## tetragonal AlRu2Nb (110) surface (P4/mmm, #123), slab thickness = 8.7 Å
r²SCAN+rVV10 results
electronic DOS in a window of about ±0.2 eV centered on the Fermi energy: 0.498 states/eV per atom

## Cd2Hg2S3Se (Pm)
PBEsol results
shear modulus (VRH average): 15.73 GPa
Hill-averaged Young's modulus: 43.28 GPa
Poisson's ratio (Hill): 0.376
longitudinal sound velocity vl (polycrystalline): 3.514 km/s
transverse elastic wave velocity in the polycrystal: 1.567 km/s
Debye temperature derived from elastic moduli: 177.8 K

## Ba2LaRhO6 (Fm-3m), (110) surface, 12.0 Å film
HSE06 results
net magnetization: 0.20 μB per atom

## rhombohedral AuPd2Ca4 (R-3m, #166)
HSE06 results
electronic DOS in a window of about ±0.4 eV centered on the Fermi energy: 0.401 states/eV per atom

## orthorhombic Zn2MoHf2 (100) surface (Cmmm, #65), slab thickness = 5.4 Å
PBEsol results
work function Φ: 3.94 eV

## monoclinic ordered In0.5Al0.5Se (Cc, #9)
PBEsol results
effective mass of electrons: 0.26 m_e

## orthorhombic SnZnMg (Cmc2_1, #36), Cd(Zn) defect, 1 of 8 replaced
HSE06 results
substitution energy E_sub: 0.19 eV

## hexagonal NbW2TiSe8 (P-6m2, #187), Ta(W) defect, 1 of 8 replaced
r²SCAN results
remark: doubtful: it includes the strain energy of another functional's geometry
substitution energy E_sub: -0.98 eV

## monoclinic Zn3Cd3Te2S2Se2 (Cm, #8)
PET-OMat-S (machine-learned potential) results
ΔEf: -0.58 eV per atom

## La2AlInSe4 (Pm)
TM results
calculated E_gap: 0.16 eV

## CsNaSb (I4/mmm), (100) surface, 5.5 Å film
r²SCAN results
work function Φ: 1.54 eV

## In3Ga5Te4Se4 (Pm), I substituting for Se (site 4 of 4), 1 in 8
rVV10 results
calculated energy gap between occupied and unoccupied states: 0.000 eV

## monoclinic Ir2La5 (001) surface (C2/c, #15), slab thickness = 7.3 Å
PBEsol results
electronic DOS in a window of about ±0.2 eV centered on the Fermi energy: 1.065 states/eV per atom

## monoclinic SrTeF6 (C2/m, #12)
HSE06 results
calculated E_gap: 5.68 eV

## orthorhombic Cu3La4S4O4 (Fmm2, #42), neutral V(O) defect (site 2 of 2), 30 atoms per supercell
r²SCAN results
electronic DOS in a window of about ±0.4 eV centered on the Fermi energy: 0.005 states/eV per atom

## YPd8Cu4 (C2/m), neutral Cu vacancy, 26-atom cell, from the pure elements
r²SCAN results
defect formation enthalpy ΔHf: 1.30 eV

## rhombohedral GaAgMgBa (11-20) surface (R3m, #160), slab thickness = 7.0 Å
PET-OMat-S (machine-learned potential) results
surface formation energy: 0.53 J/m²

## ordered SnS0.25Se1.75, Bi(Se) defect (site 7 of 7) in a sheet, 1 of 21 replaced
MACE-MPA-0 (machine-learned potential) results
substitution energy E_sub: 1.32 eV

## rhombohedral Sn7In6 (R-3m, #166)
WC results
electronic DOS in a window of about ±0.4 eV centered on the Fermi energy: 0.492 states/eV per atom

## hexagonal ZnKP (P6_3/mmc, #194)
LDA results
calculated smallest valence-to-conduction band gap at the same k-point: 1.024 eV

## Ni3Ti3GeSi2, film with its surfaces parallel to the (10-10) planes, around 10 Å in thickness, indices relative to the ordered structure's axes, outermost Si exchanged for Sn
PBEsol results
mean NN distance: 2.422 angstrom
distance between the outermost atomic planes: 9.944 angstrom
distance from a substituent to the closest unsubstituted atom of the slab: 2.582 angstrom

## orthorhombic Ag3PSe4 (Pmn2_1, #31), Au(Ag) defect (site 2 of 2), 1 of 12 replaced
PET-OMat-S+D3(BJ) (machine-learned potential) results
substitution energy E_sub: 0.28 eV

## tetragonal Mn2NbHf (110) surface (P4/mmm, #123), slab thickness = 6.5 Å
r²SCAN results
electronic DOS in a window of about ±0.2 eV centered on the Fermi energy: 0.698 states/eV per atom
spin polarisation in the vicinity of the Fermi level: -23.94 %
maximum atom-resolved spin moment: 3.064 Bohr magnetons

## orthorhombic Al3CuRh4 (Pmmm, #47), neutral Cu(Rh) defect (next to 4 Al and 4 Cu), 32 atoms per supercell
r²SCAN+SOC results
electronic DOS in a window of about ±0.4 eV centered on the Fermi energy: 0.319 states/eV per atom